Calculated properties

Q: What does DFT-r2SCAN give for a Co dopant on a N site (Co_{N}) in Mo2N (space group I41/amd, No. 141)?
A: The partial charge on cobalt from Bader analysis is -0.81 e, the atomic magnetic moment of cobalt is 0.0 Bohr magnetons, the relaxation volume is 9.9 Å3, the shortest Co-Mo interatomic distance is 2.16 Å and the shortest Co-N interatomic distance is 2.80 Å.

Q: What does rev-vdW-DF2 give for the reaction Mo(CH3)Cp2Cl* → MoCp2Cl* + CH3* on Mo(110) (remark: this method puts whole depositions too far uphill)?
A: The reaction energy with each species adsorbed separately is -0.38 eV.